DFT results

Ti$_{2}$NbCN$_{2}$ in Immm, No. 71, (0 0 1) face, 9.1 Å film by DFT (PBE) -> electronic DOS in a window of about ±0.2 eV centered on the Fermi energy 0.453 states/eV per atom
MoSSe, substitutional P impurity at the S site in a sheet, 8.33% P by HSE06@PBE -> ionization potential 5.67 eV
PtSeTe in P3m1, No. 156, neutral Pt vacancy, 27-atom cell, from the pure elements by MACE-MPA-0 (machine-learned potential) (remark: doubtful: it relaxed to a cell whose proportions differ from the given one's by over 8%) -> formation energy 2.03 eV
Mg$_{3}$P$_{2}$ (trimagnesium diphosphide) in Pn-3m, No. 224, (1 1 1) face, 10.4 Å film by PBE+D3 (remark: doubtful: it includes the strain energy of another functional's geometry) -> γ$_{surf}$ 0.62 J m-2
Ti$_{2}$HfCN$_{2}$ in Imm2, No. 44, (0 1 0) face, 4.3 Å film by DFT-LDA -> electronic DOS in a window of about ±0.2 eV centered on the Fermi energy 0.498 states/eV per atom
CoSi$_{2}$ (cobalt disilicide), (110) film, about 9 Å thick by DFT (PBEsol) -> work function Φ 4.93 eV
Pt2S3Te in P3m1, neutral Pt interstitial, 24-atom cell by r2SCAN meta-GGA -> electronic DOS in a window of about ±0.4 eV centered on the Fermi energy 0.282 states/eV per atom
HfSiO$_{4}$ (hafnium(IV) silicate) in F-43m, No. 216, (1 1 0) face, 11.7 Å film by DFT (PBEsol) -> electron affinity χ 4.68 eV
In$_{2}$TeSe in R3m, No. 160, sheet, 1 layer by r2SCAN+D4 -> E$_{form}$ -0.50 eV per atom
CsCuO in Cmcm, No. 63, substitutional F impurity at the O site, 12.5% F by DFT (PBE) (remark: doubtful) -> computed largest energy gap near the Fermi level 0.362 eV
Hf$_{2}$ZrNi$_{3}$Al$_{3}$ in Amm2, No. 38 by DFT (PBE) (remark: doubtful: it includes the strain energy of another functional's geometry) -> ΔH$_{mix}$ relative to ZrNiAl (P-62m) and HfNiAl (P-62m) 0.350 meV per atom
Sc7AlN8 in Cmmm, neutral Sc vacancy (site 1 of 3), 32-atom cell, from the pure elements by MACE-MPA-0 (machine-learned potential) -> formation energy 8.38 eV